[r²SCAN] WNbC2 [Pmm2], on the lattice of WVC2: density of states within about 0.2 eV of the Fermi level = 0.513 states/eV per atom, mean Fermi velocity = 4.217 10⁵ m/s, Drude plasma energy (mean over directions) = 5.528 eV, resistivity times mean free path, ρλ (mean over directions) = 8.281 10⁻¹⁶ Ω m²
[LDA] Ti3HfCN3 [P4mm]: density of states within about 0.2 eV of the Fermi level = 0.353 states/eV per atom
[r²SCAN] WMoNSi [No. 25], with the lattice vectors of WMoCSi: density of states within about 0.2 eV of the Fermi level = 0.423 states/eV per atom, mean Fermi velocity = 4.193 10⁵ m/s, Drude plasma energy (mean over directions) = 4.282 eV, resistivity times mean free path, ρλ (mean over directions) = 13.10 10⁻¹⁶ Ω m²
[PBEsol] YRu2P2 [No. 139]: density of states within about 0.2 eV of the Fermi level = 0.370 states/eV per atom, shear modulus (Hill average) = 108.7 GPa, Young's modulus (Hill average) = 272.0 GPa, elastic constant C11 = 349.6 GPa, elastic constant C12 = 135.6 GPa, elastic constant C13 = 102.5 GPa